DFT results

Within r2SCAN+rVV10, a surface Si atom (bonded to 2 Ge, and to 2 O of the adsorbate; 4.3 Å below the adsorbate-free surface's top heavy atom) beside reacted O3 (split into 3 × O (on Si)) on Si₀.₅Ge₀.₅(100) with every Si–Ge dimer saturated by OH (on Si) and H (on Ge), adjacent dimers in a row oppositely oriented (adsorbate coverage of 0.82 per nm²) (remark: one random arrangement of the alloy; other products may be lower) is found to have a d_min(Si–Ge) of 2.34 Å, a largest bond length d(Si–Ge) of 2.38 Å and a substrate–adsorbate bond distance d(Si–O) of 1.62 Å.